| crystal | system | method | remark | short lattice constant of the pseudocubic cell [Å] | length of the middle pseudocubic axis [Å] | pseudocubic long-axis length [Å] |
|---|---|---|---|---|---|---|
| monoclinic (P21/c) Hf0.75Zr0.25O2 with La on 12.5% of the cation sites and compensating vacancies on 3.12% of the O sites | stress-free, one quasi-random Hf21Zr7La4O62 cell | r2SCAN+rVV10 | not checked against measurements | 5.185 | 5.241 | 5.331 |
| calcium-doped tetragonal Hf₀.₅Zr₀.₅O₂ (space group P42/nmc) with Ca on 3.12% of its cation sites and compensating vacancies on 1.56% of its O sites | epitaxial constraint: polar phase (111), biaxial strain 0%, orientation of lowest energy for this phase, 1 SQS, Zr₁₆Hf₁₅CaO₆₃ | r2SCAN+rVV10 | not checked against measurements | 5.070 | 5.071 | 5.190 |
| Ni-substituted Pbca HfO₂ (antipolar orthorhombic), Ni/(all cations) = 3.12%, compensating O vacancy site fraction = 1.56% | unstressed, disorder represented by a single Hf₃₁NiO₆₃ quasirandom cell | DFT (LDA) | not checked against measurements | 4.944 | 5.012 | 5.171 |
| Y-doped m-Hf₀.₅Zr₀.₅O₂ (P21/c), 6.25 cat% Y, with 1.56% compensating O vacancies | epitaxial constraint: polar phase (111), biaxial strain +2%, orientation of lowest energy for this phase, 1 SQS, Hf₁₅Zr₁₅Y₂O₆₃ | DFT-PBEsol | not checked against measurements | 4.973 | 5.129 | 5.323 |
| tetragonal polymorph of ZrO₂ (P42/nmc) with silicon replacing 6.25% of the host cations | epitaxial constraint: polar phase (001), biaxial strain +2%, orientation of lowest energy for this phase, 1 SQS, Zr₃₀Si₂O₆₄ | r2SCAN+rVV10 | not checked against measurements; the tetragonal cell is distorted, and is tetragonal only on average | 5.014 | 5.150 | 5.412 |
| P42/nmc-phase HfO₂ whose cation sites are 3.12% Gd and whose anion sites are 1.56% F | unstressed, disorder represented by a single Hf₃₁GdO₆₃F quasirandom cell | r2SCAN+rVV10 | not checked against measurements | 5.061 | 5.062 | 5.189 |
| Pbcn-phase HfO₂ with Ni substituting 6.25% of the cations, compensated by O vacancies at 3.12% of O sites | unstressed, disorder represented by a single Hf₃₀Ni₂O₆₂ quasirandom cell | DFT-PBEsol | not checked against measurements | 4.942 | 5.172 | 5.619 |
| tetragonal (P42/nmc) Hf0.5Zr0.5O2 with Ba on 3.12% of the cation sites and compensating vacancies on 1.56% of the O sites | clamped to the polar phase's (001) plane at -1% biaxial strain, in its own lowest orientation, one quasi-random Zr16Hf15BaO63 cell | r2SCAN+rVV10 | not checked against measurements; the tetragonal cell is distorted, and is tetragonal only on average | 4.992 | 5.152 | 5.219 |
| yttrium-doped tetragonal HfO₂ (space group P42/nmc) with Y on 6.25% of its cation sites and compensating vacancies on 1.56% of its O sites | epitaxial constraint: polar phase (001), biaxial strain +2%, orientation of lowest energy for this phase, 1 SQS, Hf₃₀Y₂O₆₃ | r2SCAN+rVV10 | not checked against measurements; the tetragonal cell is distorted, and is tetragonal only on average | 5.071 | 5.135 | 5.350 |
| tetragonal polymorph of ZrO₂ (P42/nmc) with cerium replacing 6.25% of the host cations | epitaxial constraint: polar phase (001), biaxial strain 0%, orientation of lowest energy for this phase, 1 SQS, Zr₃₀Ce₂O₆₄ | DFT-r2SCAN | not checked against measurements | 5.098 | 5.112 | 5.305 |
| tetragonal (P42/nmc) HfO2 with Sc on 12.5% of the cation sites and compensating vacancies on 3.12% of the O sites | clamped to the polar phase's (111) plane at 0% biaxial strain, in its own lowest orientation, one quasi-random Hf28Sc4O62 cell | DFT-r2SCAN | not checked against measurements; the tetragonal cell is distorted, and is tetragonal only on average | 5.074 | 5.080 | 5.168 |
| monoclinic HfO₂ (P21/c) with uncompensated O vacancies on 4.69% of O sites | no applied stress or strain, modeled with a Hf₃₂O₆₁ cell | r2SCAN+rVV10 | not checked against measurements | 5.081 | 5.185 | 5.231 |
| non-polar orthorhombic HfO₂ (space group Pbcn) co-doped with 3.12 cat.% Gd and 3.12 cat.% Ta | unstressed, disorder represented by a single Hf₃₀GdTaO₆₄ quasirandom cell | DFT (LDA) | not checked against measurements | 4.897 | 5.149 | 5.638 |
| tetragonal polymorph of ZrO₂ (P42/nmc) with germanium replacing 25% of the host cations | unstressed, disorder represented by a single Zr₂₄Ge₈O₆₄ quasirandom cell | r2SCAN+rVV10 | not checked against measurements; the tetragonal cell is distorted, and is tetragonal only on average | 5.006 | 5.039 | 5.262 |
| antipolar orthorhombic (Pbca) Hf0.5Zr0.5O2 with Y on 18.8% of the cation sites and compensating vacancies on 4.69% of the O sites | stress-free, one quasi-random Hf13Zr13Y6O61 cell | r2SCAN+rVV10 | the antipolar phase is strongly distorted; a more distorted form of the stress-free antipolar phase is lower | 5.099 | 5.144 | 5.219 |
| strontium-doped tetragonal ZrO₂ (space group P42/nmc) with Sr on 6.25% of its cation sites and compensating vacancies on 3.12% of its O sites | epitaxial constraint: polar phase (111), biaxial strain 0%, orientation of lowest energy for this phase, 1 SQS, Zr₃₀Sr₂O₆₂ | DFT-PBEsol | not checked against measurements | 5.091 | 5.123 | 5.180 |
| monoclinic (P21/c) Hf0.5Zr0.5O2 with Sm on 6.25% of the cation sites and compensating vacancies on 1.56% of the O sites | stress-free, one quasi-random Hf15Zr15Sm2O63 cell | DFT-HSE06 | not checked against measurements | 5.180 | 5.201 | 5.345 |
| monoclinic (P21/c) Hf0.5Zr0.5O2 with Ga on 12.5% of the cation sites and compensating vacancies on 3.12% of the O sites | clamped to the polar phase's (111) plane at 0% biaxial strain, in its own lowest orientation, one quasi-random Hf14Zr14Ga4O62 cell | DFT (LDA) | not checked against measurements; the monoclinic phase is strongly distorted | 5.019 | 5.100 | 5.314 |
| europium-doped tetragonal HfO₂ (space group P42/nmc) with Eu on 12.5% of its cation sites and compensating vacancies on 3.12% of its O sites | unstressed, disorder represented by a single Hf₂₈Eu₄O₆₂ quasirandom cell | r2SCAN+rVV10 | not checked against measurements; the tetragonal cell is distorted, and is tetragonal only on average | 5.123 | 5.123 | 5.143 |
| antipolar orthorhombic (Pbca) HfO2 with Si on 6.25% of the cation sites | clamped to the polar phase's (111) plane at -2% biaxial strain, in its own lowest orientation, one quasi-random Hf30Si2O64 cell | DFT (LDA) | not checked against measurements | 4.906 | 4.952 | 5.117 |
| 3.12 cat.% Si-doped tetragonal Hf₀.₅Zr₀.₅O₂ (P42/nmc) with 1.56% uncompensated O vacancies per O site | unstressed, disorder represented by a single Zr₁₆Hf₁₅SiO₆₃ quasirandom cell | r2SCAN+rVV10 | not checked against measurements | 5.054 | 5.058 | 5.173 |
| La-doped m-Hf₀.₅Zr₀.₅O₂ (P21/c), 18.8 cat% La, with 4.69% compensating O vacancies | unstressed, disorder represented by a single Hf₁₃Zr₁₃La₆O₆₁ quasirandom cell | DFT-HSE06 | not checked against measurements; the monoclinic phase is strongly distorted | 5.254 | 5.272 | 5.409 |
| polar orthorhombic (Pca21) ZrO2 with Y on 6.25% of the cation sites and compensating vacancies on 1.56% of the O sites | clamped to the polar phase's (111) plane at +2% biaxial strain, in its own lowest orientation, one quasi-random Zr30Y2O63 cell | r2SCAN+rVV10 | not checked against measurements | 5.119 | 5.144 | 5.319 |
| tetragonal (P42/nmc) HfO2 with Er on 6.25% of the cation sites and compensating vacancies on 1.56% of the O sites | clamped to the polar phase's (111) plane at +2% biaxial strain, in its own lowest orientation, one quasi-random Hf30Er2O63 cell | DFT (LDA) | not checked against measurements; the tetragonal cell is distorted, and is tetragonal only on average | 5.045 | 5.062 | 5.141 |